With r2SCAN+U, we obtain for CaMnO3 [Pnma] an electrons per atom (filled shells, Mn 3d) of 4.8, a band centre from the valence band top (filled shells, Mn 3d) of -3.81 eV, an electrons per atom (filled shells, O 2p) of 5.1 and a band centre from the valence band top (filled shells, O 2p) of -2.17 eV.

Calculations on Ba2Pt4Ga3Sb [P-4m2, no. 115] with r²SCAN yield an electrons per atom (filled shells, Ba 5p) of 5.9, a band centre from the Fermi level (filled shells, Ba 5p) of -13.25 eV, an electrons per atom (filled shells, Pt 5d) of 9.1, a band centre from the Fermi level (filled shells, Pt 5d) of -3.26 eV, an electrons per atom (filled shells, Ga 4s) of 1.4 and a band centre from the Fermi level (filled shells, Ga 4s) of -6.40 eV.

Calculations on K2Co2PdO6 [C2/m, no. 12] with r2SCAN+U yield an electrons per atom (filled shells, O 2p) of 5.0 and a band centre from the valence band top (filled shells, O 2p) of -3.05 eV.

With r²SCAN, we obtain for CaSnGe [P3m1, no. 156] an electrons per atom (filled shells, Ge 4p) of 3.3 and a band centre from the Fermi level (filled shells, Ge 4p) of -3.39 eV.

With r²SCAN, we obtain for Hf2CrNi9 [P4/mmm, no. 123] an electrons per atom (filled shells, Hf 5d) of 3.3, a band centre from the Fermi level (filled shells, Hf 5d) of -3.41 eV, an electrons per atom (filled shells, Cr 3d) of 5.0, a band centre from the Fermi level (filled shells, Cr 3d) of -2.38 eV, an electrons per atom (filled shells, Ni 3d) of 8.9 and a band centre from the Fermi level (filled shells, Ni 3d) of -2.15 eV.

With r²SCAN, we obtain for Sr2MnCu3Ge4 [P-4m2, no. 115] an electrons per atom (filled shells, Mn 3d) of 5.6, a band centre from the Fermi level (filled shells, Mn 3d) of -2.99 eV, an electrons per atom (filled shells, Cu 3d) of 9.7, a band centre from the Fermi level (filled shells, Cu 3d) of -3.24 eV, an electrons per atom (filled shells, Ge 4s) of 1.6 and a band centre from the Fermi level (filled shells, Ge 4s) of -8.42 eV.

Calculations on CaCu2Zn2 [I4/mmm] with r²SCAN yield an electrons per atom (filled shells, Cu 3d) of 9.8, a band centre from the Fermi level (filled shells, Cu 3d) of -3.19 eV, an electrons per atom (filled shells, Zn 3d) of 10 and a band centre from the Fermi level (filled shells, Zn 3d) of -7.45 eV.

With r2SCAN+U, we obtain for Rb3Sr2NpO6 [C2/m, no. 12] an electrons per atom (filled shells, O 2p) of 5.1 and a band centre from the valence band top (filled shells, O 2p) of -2.57 eV.

With r²SCAN, we obtain for Y4ZnIn [P4/mmm, no. 123] an electrons per atom (filled shells, Y 4d) of 2.1, a band centre from the Fermi level (filled shells, Y 4d) of -1.26 eV, an electrons per atom (filled shells, Zn 3d) of 9.9, a band centre from the Fermi level (filled shells, Zn 3d) of -7.10 eV, an electrons per atom (filled shells, In 5s) of 1.2 and a band centre from the Fermi level (filled shells, In 5s) of -5.68 eV.

With r²SCAN, we obtain for Mg8RhAg2 [Immm] an electrons per atom (filled shells, Rh 4d) of 9.0, a band centre from the Fermi level (filled shells, Rh 4d) of -2.04 eV, an electrons per atom (filled shells, Ag 4d) of 9.9 and a band centre from the Fermi level (filled shells, Ag 4d) of -5.53 eV.

Calculations on La2Au4Ga3Ge [P-4m2, no. 115] with r²SCAN yield an electrons per atom (filled shells, La 5d) of 2.1, a band centre from the Fermi level (filled shells, La 5d) of -2.52 eV, an electrons per atom (filled shells, La 4f) of 0.2, a band centre from the Fermi level (filled shells, La 4f) of -1.92 eV, an electrons per atom (filled shells, Au 5d) of 9.5 and a band centre from the Fermi level (filled shells, Au 5d) of -5.21 eV.

Calculations on Bi2CoRuO8 [Cmmm, no. 65] with r2SCAN+U yield an electrons per atom (filled shells, Ru 4d) of 5.7, a band centre from the valence band top (filled shells, Ru 4d) of -3.88 eV, an electrons per atom (filled shells, O 2p) of 4.9 and a band centre from the valence band top (filled shells, O 2p) of -3.75 eV.

Calculations on C16H32N6NiO14 [P-1] with r2SCAN+rVV10 yield an electrons per atom (filled shells, N 2p) of 3.1, a band centre from the valence band top (filled shells, N 2p) of -5.26 eV, an electrons per atom (filled shells, H 1s) of 0.5, a band centre from the valence band top (filled shells, H 1s) of -6.69 eV, an electrons per atom (filled shells, Ni 3d) of 8.2 and a band centre from the valence band top (filled shells, Ni 3d) of -1.20 eV.

With r2SCAN+rVV10, we obtain for TlGeAsTe3 [P21/m] an electrons per atom (filled shells, Tl 6s) of 1.9, a band centre from the valence band top (filled shells, Tl 6s) of -5.51 eV, an electrons per atom (filled shells, Tl 6p) of 1.2, a band centre from the valence band top (filled shells, Tl 6p) of -4.49 eV, an electrons per atom (filled shells, Ge 4s) of 1.7 and a band centre from the valence band top (filled shells, Ge 4s) of -7.76 eV.

With r2SCAN+rVV10, we obtain for C13H17NO4S [P21] an electrons per atom (filled shells, C 2p) of 2.8, a band centre from the valence band top (filled shells, C 2p) of -4.66 eV, an electrons per atom (filled shells, H 1s) of 0.7, a band centre from the valence band top (filled shells, H 1s) of -5.29 eV, an electrons per atom (filled shells, O 2p) of 4.5 and a band centre from the valence band top (filled shells, O 2p) of -4.18 eV.

Calculations on Sr3Pd2Sn3 [C2/m, no. 12] with r²SCAN yield an electrons per atom (filled shells, Pd 4d) of 9.5, a band centre from the Fermi level (filled shells, Pd 4d) of -3.18 eV, an electrons per atom (filled shells, Sn 5s) of 1.7, a band centre from the Fermi level (filled shells, Sn 5s) of -7.13 eV, an electrons per atom (filled shells, Sn 5p) of 3.3 and a band centre from the Fermi level (filled shells, Sn 5p) of -1.92 eV.

With r²SCAN, we obtain for SrGa2H2 [P-3m1] an electrons per atom (filled shells, Ga 4s) of 1.1, a band centre from the Fermi level (filled shells, Ga 4s) of -7.38 eV, an electrons per atom (filled shells, Ga 4p) of 2.4, a band centre from the Fermi level (filled shells, Ga 4p) of -3.45 eV, an electrons per atom (filled shells, H 1s) of 1.2 and a band centre from the Fermi level (filled shells, H 1s) of -5.46 eV.

Calculations on Ba2CuZn4Ga3 [P-4m2] with r²SCAN yield an electrons per atom (filled shells, Ga 4s) of 1.6, a band centre from the Fermi level (filled shells, Ga 4s) of -6.02 eV, an electrons per atom (filled shells, Ga 4p) of 3.3 and a band centre from the Fermi level (filled shells, Ga 4p) of -2.06 eV.

Calculations on HgNp2I6 [P-31m, no. 162] with r2SCAN+rVV10 yield an electrons per atom (filled shells, Hg 5d) of 10, a band centre from the valence band top (filled shells, Hg 5d) of -4.83 eV, an electrons per atom (filled shells, Np 6d) of 1.9, an electrons per atom (filled shells, Np 5f) of 4.2, a band centre from the valence band top (filled shells, Np 5f) of -0.77 eV and an electrons per atom (filled shells, I 5p) of 5.2.

Calculations on Ba2Sn4Bi5 [C2/m, no. 12] with r2SCAN+rVV10 yield an electrons per atom (filled shells, Ba 5p) of 6.0, a band centre from the Fermi level (filled shells, Ba 5p) of -14.22 eV, an electrons per atom (filled shells, Sn 5s) of 1.7, a band centre from the Fermi level (filled shells, Sn 5s) of -6.90 eV, an electrons per atom (filled shells, Sn 5p) of 2.7 and a band centre from the Fermi level (filled shells, Sn 5p) of -2.61 eV.

With r²SCAN, we obtain for Sc2HfB6 [P6/mmm, no. 191] an electrons per atom (filled shells, Sc 3d) of 1.8, a band centre from the Fermi level (filled shells, Sc 3d) of -2.68 eV, an electrons per atom (filled shells, Hf 5d) of 2.9, a band centre from the Fermi level (filled shells, Hf 5d) of -3.29 eV, an electrons per atom (filled shells, B 2p) of 2.5 and a band centre from the Fermi level (filled shells, B 2p) of -3.90 eV.

With r²SCAN, we obtain for HfZr6Al [P4/mmm] an electrons per atom (filled shells, Hf 5d) of 2.9, a band centre from the Fermi level (filled shells, Hf 5d) of -1.36 eV, an electrons per atom (filled shells, Zr 4d) of 3.1, a band centre from the Fermi level (filled shells, Zr 4d) of -1.41 eV, an electrons per atom (filled shells, Al 3p) of 2.5 and a band centre from the Fermi level (filled shells, Al 3p) of -2.11 eV.

Calculations on Sr2MgPt2Sn3 [Cm, no. 8] with r²SCAN yield an electrons per atom (filled shells, Pt 5d) of 9.2, a band centre from the Fermi level (filled shells, Pt 5d) of -3.48 eV, an electrons per atom (filled shells, Sn 5s) of 1.6, a band centre from the Fermi level (filled shells, Sn 5s) of -7.47 eV, an electrons per atom (filled shells, Sn 5p) of 3.2 and a band centre from the Fermi level (filled shells, Sn 5p) of -2.88 eV.

Calculations on Ta5Rh4Ir [P4/mmm, no. 123] with r²SCAN yield an electrons per atom (filled shells, Ta 5d) of 3.9, a band centre from the Fermi level (filled shells, Ta 5d) of -2.72 eV, an electrons per atom (filled shells, Rh 4d) of 8.2, a band centre from the Fermi level (filled shells, Rh 4d) of -3.16 eV, an electrons per atom (filled shells, Ir 5d) of 7.9 and a band centre from the Fermi level (filled shells, Ir 5d) of -3.51 eV.

Calculations on Hf2Zr [Cmcm] with r²SCAN yield an electrons per atom (filled shells, Hf 5d) of 3.0, a band centre from the Fermi level (filled shells, Hf 5d) of -1.73 eV, an electrons per atom (filled shells, Zr 4d) of 3.1 and a band centre from the Fermi level (filled shells, Zr 4d) of -1.64 eV.

With r2SCAN+U, we obtain for Mg14CoCrO16 [P4/mmm] an electrons per atom (filled shells, Co 3d) of 7.6, a band centre from the Fermi level (filled shells, Co 3d) of -2.86 eV, an electrons per atom (filled shells, Cr 3d) of 4.3, a band centre from the Fermi level (filled shells, Cr 3d) of -4.28 eV, an electrons per atom (filled shells, O 2p) of 5.5 and a band centre from the Fermi level (filled shells, O 2p) of -5.85 eV.

With r2SCAN+rVV10, we obtain for BaAl2Cl8 [P2/c] an electrons per atom (filled shells, Ba 5p) of 6.0, a band centre from the valence band top (filled shells, Ba 5p) of -10.53 eV, an electrons per atom (filled shells, Al 3p) of 1.5, an electrons per atom (filled shells, Cl 3p) of 5.5 and a band centre from the valence band top (filled shells, Cl 3p) of -1.29 eV.

Calculations on Ti6Ru5Ir [Immm, no. 71] with r²SCAN yield an electrons per atom (filled shells, Ti 3d) of 2.8, a band centre from the Fermi level (filled shells, Ti 3d) of -3.06 eV, an electrons per atom (filled shells, Ru 4d) of 7.4, a band centre from the Fermi level (filled shells, Ru 4d) of -3.31 eV, an electrons per atom (filled shells, Ir 5d) of 7.9 and a band centre from the Fermi level (filled shells, Ir 5d) of -4.17 eV.

With r2SCAN+rVV10, we obtain for Bi3Te2Se [P-3m1, no. 164] an electrons per atom (filled shells, Bi 6s) of 1.9, a band centre from the Fermi level (filled shells, Bi 6s) of -11.09 eV, an electrons per atom (filled shells, Bi 6p) of 2.7, an electrons per atom (filled shells, Te 5s) of 1.9, a band centre from the Fermi level (filled shells, Te 5s) of -11.43 eV and an electrons per atom (filled shells, Te 5p) of 4.4.

Calculations on CrFe2GaC [P4/mmm, no. 123] with r²SCAN yield an electrons per atom (filled shells, Ga 4p) of 2.5, a band centre from the Fermi level (filled shells, Ga 4p) of -3.64 eV, an electrons per atom (filled shells, C 2p) of 3.4 and a band centre from the Fermi level (filled shells, C 2p) of -5.38 eV.

Calculations on Bi2AsP [R3m] with r2SCAN+rVV10 yield an electrons per atom (filled shells, As 4p) of 3.5, a band centre from the Fermi level (filled shells, As 4p) of -3.15 eV, an electrons per atom (filled shells, P 3p) of 3.6 and a band centre from the Fermi level (filled shells, P 3p) of -2.91 eV.

Calculations on La3GaN [Cmcm] with r2SCAN+rVV10 yield an electrons per atom (filled shells, La 5d) of 1.9, a band centre from the Fermi level (filled shells, La 5d) of -1.67 eV, an electrons per atom (filled shells, La 4f) of 0.1, a band centre from the Fermi level (filled shells, La 4f) of -1.71 eV, an electrons per atom (filled shells, Ga 4s) of 1.2 and a band centre from the Fermi level (filled shells, Ga 4s) of -5.75 eV.